Calculated properties

formula  symmetry  theory  calculated energy band gap [eV]
Cs8VAs14O3F  P1  r2SCAN+rVV10  1.4
BeB10CAs2  Cm  HSE06 hybrid DFT  3.1
Cs3In5Ga4  I-4m2  an optimally tuned hybrid with spin-orbit coupling  0.3
Ba3Ni3As4  P2/m  r2SCAN meta-GGA  0.0